According to r2SCAN+rVV10, one Sb atom adsorbed on the bare (0001) surface of α-Al<sub>2</sub>O<sub>3</sub> has a nearest-neighbor O distance at the lowest-energy site of 2.16 Å, an adatom height at the lowest-energy site, relative to the outermost atom of the clean surface of 2.01 Å, a Bader charge in the most favourable adsorption site of 0.00 e and an adatom local spin magnetic moment, magnitude, by Hirshfeld analysis at the energetically most favourable site of 0.86 μB.